DFT results

Compound  Space group  System  Theory  Remark  Result
Yb₃Co(100) surface  Pnma  t_film = 14.3 Å  r²SCAN  doubtful  electronic density of states near the Fermi level (within about 0.2 eV) 7.314 states/eV per atom
Fe4RhPd4  I4/mmm  -  BLYP  -  electronic density of states near the Fermi level (within about 0.2 eV) 1.127 states/eV per atom; spin polarisation near the Fermi level -65.89 %; maximum local spin moment 2.972 μ_B
Ti₂Co₂Cu(100) surface  P4/mbm  t_film = 10.0 Å  r²SCAN  -  electronic density of states near the Fermi level (within about 0.2 eV) 0.877 states/eV per atom
TiRhGe  -  film, in (11-20) orientation,, ca. 9 Å thick, in the ordered crystal's own setting, outermost Rh sites occupied by Ir  HSE06  -  electronic density of states near the Fermi level (within about 0.2 eV) 0.541 states/eV per atom